formula & symmetry & case & method & depth of the F K edge's first peak under the conduction band by the Bethe-Salpeter equation [eV] & linear dichroism of the F K edge [Mb] \\
\hline
CsHfF5 & P4/mmm & element: F, site: F1 & BSE on r2SCAN & 3.5 & 3.313 \\